Computed values

compound  system  theory  remark  gallium-71 quadrupolar coupling C_Q [MHz]  electric field gradient asymmetry parameter
InGaZnO4 in the amorphous state  Ga atom (bonded to 4 O; 3.33 Å from the defect) at an O vacancy holding two H (charge 0; as two H on metals; the missing O was bonded to 1 Ga and 3 Zn; nearest metals Zn at 1.7 Å, Zn at 1.9 Å, Zn at 2.5 Å, Ga at 3.1 Å and In at 3.4 Å)  DFT (r2SCAN)  such values missed their lab check; a learned potential made the glass; the sign means little, as η is near 1  -8.7  0.96